Computed values

crystal	space group	theory	result	experimental value
tetragonal ordered Ge₀.₅Si₀.₅O₂	P4̄2₁m	r2SCAN+D3(BJ)-ATM	bulk modulus K 285 GPa	-
rhombohedral lithium cobalt oxide LiCo₇O₈	R3̄m	AM05	total magnetic moment per atom 0.19 μ_B/atom	-
trigonal silicon carbide	P3m1	r²SCAN	harmonic average of the effective mass of holes over crystal directions 0.531 m0	SiC (6H, P63mc): hole mass 1 m_e (p-type, Hall measurements)
MoSiC2	P3m1	GGA-PBE	volume per atom 11.7 A^3/atom	-